Simulation summary

We ran PBE+D3 on TlTiO(PO4) in Pna21 (remark: D3 may have made this false) and found that its static dielectric constant κ is 32.5.